First-principles data

When LaFeIrGa$_{2}$ [I$\bar{4}$m2] is calculated with MACE-MPA-0 (machine-learned potential) (remark: doubtful: it relaxed to a cell whose proportions differ from the given one's by over 8%), the enthalpy of formation is -0.47 eV/atom.

When Sr$_{2}$Ge$_{3}$Se$_{8}$ [C2/m] is calculated with PBEsol, the enthalpy of formation is -0.63 eV/atom.

When MgMnCl6 [P312] is calculated with PBEsol, the enthalpy of formation is -1.18 eV/atom.

We ran RPA@PBEsol on Co2IrNi [P4/mmm] (remark: doubtful: it includes the strain energy of another functional's geometry) and found that its enthalpy of formation is 0.03 eV/atom.

When Ru$_{3}$Ni$_{5}$ [Cmmm] is calculated with PBEsol, the enthalpy of formation is 0.14 eV/atom.

We ran r2SCAN+D3(BJ) on Ta$_{2}$Te$_{8}$ICl [C2] and found that its enthalpy of formation is -0.40 eV/atom.

We ran SevenNet-l3i5 (machine-learned potential) on Fe$_{3}$Rh [Fm$\bar{3}$m] and found that its enthalpy of formation is -0.10 eV/atom.

We ran LDA on Ba2Pd3SiZn4 [C222] (remark: doubtful: it includes the strain energy of another functional's geometry) and found that its enthalpy of formation is -0.39 eV/atom.

We ran HSE06 on Mo$_{6}$NiGa [Pm$\bar{3}$] (remark: doubtful: it includes the strain energy of another functional's geometry) and found that its enthalpy of formation is 0.00 eV/atom.

When Ga$_{2}$Al$_{3}$InN$_{6}$ [P1] is calculated with WC (remark: doubtful: it includes the strain energy of another functional's geometry), the enthalpy of formation is -0.91 eV/atom.

When LiRuO3 [R-3c] is calculated with RPA@r2SCAN, the enthalpy of formation is -1.28 eV/atom.

When Sc$_{4}$RhCu$_{2}$Ga [R$\bar{3}$m] is calculated with PET-OMat-S (machine-learned potential), the enthalpy of formation is -0.56 eV/atom.

When EuAg$_{2}$Cu$_{9}$ [P6$_{3}$/mmc] is calculated with PBE+U, the enthalpy of formation is -0.03 eV/atom.

We ran r2SCAN+D3(BJ) on Ti2S3Te [P3m1] and found that its enthalpy of formation is -1.40 eV/atom.

We ran PET-OMAD-S (machine-learned potential) on MgHg$_{3}$TeSe$_{3}$ [Cm] and found that its enthalpy of formation is -0.40 eV/atom.

We ran PBEsol on Cd$_{4}$Zn$_{4}$Se$_{7}$Te [Pmm2] and found that its enthalpy of formation is -0.56 eV/atom.